[r²SCAN + T-matrix and Boltzmann transport] alpha-gallia in #167, H_O, charge +1, no free-carrier scattering, 1e20 defects/cm³ (remark: this method missed its lab check on dopants that give free carriers): mean phonon-defect scattering rate at 1.5 THz (mass perturbation only) = 0.0094 ns⁻¹, mean phonon-defect scattering rate at 2 THz (mass perturbation only) = 0.028 ns⁻¹, mean phonon-defect scattering rate at 3 THz (mass perturbation only) = 0.12 ns⁻¹, mean phonon-defect scattering rate at 4 THz (mass perturbation only) = 0.30 ns⁻¹, mean phonon-defect scattering rate at 6 THz (mass perturbation only) = 0.23 ns⁻¹, mean phonon-defect scattering rate at 8 THz (mass perturbation only) = 1.1 ns⁻¹
[r²SCAN + T-matrix and Boltzmann transport] rutile SnO2 in P42/mnm, Li on Sn's site, charge -3, no free-carrier scattering, 1e20 defects/cm³ (remark: this method missed its lab check on dopants that give free carriers): mean phonon-defect scattering rate at 1.5 THz (mass perturbation only) = 0.61 ns⁻¹, mean phonon-defect scattering rate at 2 THz (mass perturbation only) = 1.9 ns⁻¹, mean phonon-defect scattering rate at 3 THz (mass perturbation only) = 9.5 ns⁻¹, mean phonon-defect scattering rate at 4 THz (mass perturbation only) = 30 ns⁻¹, mean phonon-defect scattering rate at 6 THz (mass perturbation only) = 64 ns⁻¹, mean phonon-defect scattering rate at 8 THz (mass perturbation only) = 38 ns⁻¹
[PBEsol (partly with r²SCAN force constants) + T-matrix and Boltzmann transport] ZnO (zinc(II) oxide), Ca_Zn, neutral, 1e20 defects/cm³ (remark: the same calculation in r2SCAN missed its lab check): mean phonon-defect scattering rate at 1.5 THz (mass perturbation only) = 0.14 ns⁻¹, mean phonon-defect scattering rate at 2 THz (mass perturbation only) = 0.47 ns⁻¹, mean phonon-defect scattering rate at 3 THz (mass perturbation only) = 5.5 ns⁻¹, mean phonon-defect scattering rate at 4 THz (mass perturbation only) = 14 ns⁻¹
[r²SCAN + T-matrix and Boltzmann transport] ZnInGaO4 (IGZO) in #160, Ca_In, ordered model, charge -1, no free-carrier scattering, 1e20 defects/cm³ (remark: this method missed its lab check on dopants that give free carriers; the real, disordered material conducts heat much less well): mean phonon-defect scattering rate at 0.5 THz (mass perturbation only) = 0.0064 ns⁻¹, mean phonon-defect scattering rate at 1 THz (mass perturbation only) = 0.093 ns⁻¹, mean phonon-defect scattering rate at 1.5 THz (mass perturbation only) = 0.48 ns⁻¹, mean phonon-defect scattering rate at 2 THz (mass perturbation only) = 1.1 ns⁻¹, mean phonon-defect scattering rate at 3 THz (mass perturbation only) = 11 ns⁻¹, mean phonon-defect scattering rate at 4 THz (mass perturbation only) = 19 ns⁻¹
[PBEsol (partly with r²SCAN force constants) + T-matrix and Boltzmann transport] bixbyite indium sesquioxide in #206, As_In, S6-symmetric In site, charge +2, no free-carrier scattering, 1e20 defects/cm³ (remark: the same calculation in r2SCAN missed its lab check on dopants that give free carriers): mean phonon-defect scattering rate at 0.5 THz (mass perturbation only) = 0.0020 ns⁻¹, mean phonon-defect scattering rate at 1 THz (mass perturbation only) = 0.032 ns⁻¹, mean phonon-defect scattering rate at 1.5 THz (mass perturbation only) = 0.17 ns⁻¹, mean phonon-defect scattering rate at 2 THz (mass perturbation only) = 0.61 ns⁻¹, mean phonon-defect scattering rate at 3 THz (mass perturbation only) = 7.1 ns⁻¹, mean phonon-defect scattering rate at 4 THz (mass perturbation only) = 13 ns⁻¹
[r²SCAN + T-matrix and Boltzmann transport] wurtzite AlN in P63mc, Ta on Al's site, neutral, 2 unpaired electrons, 1e20 defects/cm³ (remark: this method missed its lab check; leaves out scattering by the defect's spin or reorientation): mean phonon-defect scattering rate at 2 THz (mass perturbation only) = 6.8 ns⁻¹, mean phonon-defect scattering rate at 3 THz (mass perturbation only) = 110 ns⁻¹, mean phonon-defect scattering rate at 4 THz (mass perturbation only) = 560 ns⁻¹, mean phonon-defect scattering rate at 6 THz (mass perturbation only) = 90 ns⁻¹, mean phonon-defect scattering rate at 8 THz (mass perturbation only) = 56 ns⁻¹, mean phonon-defect scattering rate at 12 THz (mass perturbation only) = 76 ns⁻¹
[PBEsol (partly with r²SCAN force constants) + T-matrix and Boltzmann transport] alpha-Al2O3 in R-3c, As on Al's site, charge +2, no free-carrier scattering, 1e20 defects/cm³ (remark: the same calculation in r2SCAN missed its lab check on dopants that give free carriers): mean phonon-defect scattering rate at 2 THz (mass perturbation only) = 0.30 ns⁻¹, mean phonon-defect scattering rate at 3 THz (mass perturbation only) = 2.1 ns⁻¹, mean phonon-defect scattering rate at 4 THz (mass perturbation only) = 11 ns⁻¹, mean phonon-defect scattering rate at 6 THz (mass perturbation only) = 150 ns⁻¹, mean phonon-defect scattering rate at 8 THz (mass perturbation only) = 77 ns⁻¹, mean phonon-defect scattering rate at 12 THz (mass perturbation only) = 36 ns⁻¹
[HSE06 (partly with r²SCAN force constants) + T-matrix and Boltzmann transport] beta-trisilicon tetranitride, Y_Si, charge -1, no free-carrier scattering, 1e20 defects/cm³ (remark: the same calculation in r2SCAN missed its lab check on dopants that give free carriers; this method makes the pure crystal's conductivity far too high): mean phonon-defect scattering rate at 2 THz (mass perturbation only) = 0.72 ns⁻¹, mean phonon-defect scattering rate at 3 THz (mass perturbation only) = 6.2 ns⁻¹, mean phonon-defect scattering rate at 4 THz (mass perturbation only) = 21 ns⁻¹, mean phonon-defect scattering rate at 6 THz (mass perturbation only) = 140 ns⁻¹, mean phonon-defect scattering rate at 8 THz (mass perturbation only) = 87 ns⁻¹, mean phonon-defect scattering rate at 12 THz (mass perturbation only) = 59 ns⁻¹
[r²SCAN + T-matrix and Boltzmann transport] MgO in Fm-3m, C on O's site, neutral, 2 unpaired electrons, 1e20 defects/cm³ (remark: this method missed its lab check; leaves out scattering by the defect's spin or reorientation; the change in the bonds probably reaches beyond the atoms calculated): mean phonon-defect scattering rate at 2 THz (mass perturbation only) = 0.0022 ns⁻¹, mean phonon-defect scattering rate at 3 THz (mass perturbation only) = 0.010 ns⁻¹, mean phonon-defect scattering rate at 4 THz (mass perturbation only) = 0.030 ns⁻¹, mean phonon-defect scattering rate at 6 THz (mass perturbation only) = 0.12 ns⁻¹, mean phonon-defect scattering rate at 8 THz (mass perturbation only) = 0.18 ns⁻¹, mean phonon-defect scattering rate at 12 THz (mass perturbation only) = 8.1 ns⁻¹
[HSE06 (partly with r²SCAN force constants) + T-matrix and Boltzmann transport] zinc-blende boron monophosphide in #216, O_P, charge +1, no free-carrier scattering, 1e20 defects/cm³ (remark: the same calculation in r2SCAN missed its lab check on dopants that give free carriers): mean phonon-defect scattering rate at 1.5 THz (mass perturbation only) = 0.0077 ns⁻¹, mean phonon-defect scattering rate at 2 THz (mass perturbation only) = 0.024 ns⁻¹, mean phonon-defect scattering rate at 3 THz (mass perturbation only) = 0.13 ns⁻¹, mean phonon-defect scattering rate at 4 THz (mass perturbation only) = 0.41 ns⁻¹, mean phonon-defect scattering rate at 6 THz (mass perturbation only) = 2.5 ns⁻¹, mean phonon-defect scattering rate at 8 THz (mass perturbation only) = 12 ns⁻¹
[HSE06 (partly with r²SCAN force constants) + T-matrix and Boltzmann transport] AlAs (aluminium arsenide), C_As, charge -1, no free-carrier scattering, 1e20 defects/cm³ (remark: the same calculation in r2SCAN missed its lab check on dopants that give free carriers): mean phonon-defect scattering rate at 0.5 THz (mass perturbation only) = 0.011 ns⁻¹, mean phonon-defect scattering rate at 1 THz (mass perturbation only) = 0.17 ns⁻¹, mean phonon-defect scattering rate at 1.5 THz (mass perturbation only) = 0.90 ns⁻¹, mean phonon-defect scattering rate at 2 THz (mass perturbation only) = 3.0 ns⁻¹, mean phonon-defect scattering rate at 3 THz (mass perturbation only) = 21 ns⁻¹, mean phonon-defect scattering rate at 4 THz (mass perturbation only) = 63 ns⁻¹
[r²SCAN + T-matrix and Boltzmann transport] β-SiC, manganese-on-carbon substitution, charge +1, 2 unpaired electrons, Mn relaxed off the site, like an interstitial beside a vacancy, no free-carrier scattering, 1e20 defects/cm³ (remark: this method missed its lab check on dopants that give free carriers; leaves out scattering by the defect's spin or reorientation): mean phonon-defect scattering rate at 2 THz (mass perturbation only) = 0.17 ns⁻¹, mean phonon-defect scattering rate at 3 THz (mass perturbation only) = 1.0 ns⁻¹, mean phonon-defect scattering rate at 4 THz (mass perturbation only) = 4.4 ns⁻¹, mean phonon-defect scattering rate at 6 THz (mass perturbation only) = 56 ns⁻¹, mean phonon-defect scattering rate at 8 THz (mass perturbation only) = 120 ns⁻¹, mean phonon-defect scattering rate at 12 THz (mass perturbation only) = 45 ns⁻¹